Compound & System & Functional & Remark & Result \\
\hline
freestanding (110)-oriented monoclinic HfO2 (P21/c) thin film with a thickness of 16 cation layers & bare & one-shot HSE06 on r2SCAN+rVV10 orbitals and geometries & not checked against measurements; the k-mesh can miss a band edge & E_vac − E_VBM averaged over both surfaces 6.83 eV; EA (average of both surfaces) 1.51 eV; calculated band gap (counting any surface states) 5.32 eV \\
freestanding (001)-oriented monoclinic ZrO2 (P21/c) thin film with a thickness of 6 cation layers & with 1 HF taken up on each face per 27 Å² cell & one-shot HSE06 on r2SCAN+rVV10 orbitals and geometries & this method missed its lab check; sensitive to the arrangement of H; the k-mesh can miss a band edge & depth of the bulk valence band maximum below the average of the two surface vacuum levels 8.54 eV \\
freestanding (100)-oriented monoclinic Hf0.5Zr0.5O2 (P21/c) thin film with a thickness of 6 cation layers & Hf and Zr in alternate planes, 1×2 cell, bare & HSE06 on r2SCAN+rVV10 geometries & this method missed its lab check; the k-mesh can miss a band edge & depth of the bulk valence band maximum below the average of the two surface vacuum levels 8.57 eV \\